ZnGaAlTe4 (space group I-4, #82) / r²SCAN+rVV10 and r²SCAN / maximum squared thickness-shear coupling factor 0.1 % / maximum effective transverse piezoelectric coefficient e31,f 0.06 C m⁻² / max. energy harvesting FoM 0.04 GPa
Gd3NbO7 (space group C2221) / GGA-PBEsol / maximum squared thickness-shear coupling factor 0.6 % / maximum effective transverse piezoelectric coefficient e31,f 0.57 C m⁻² / max. energy harvesting FoM 1.0 GPa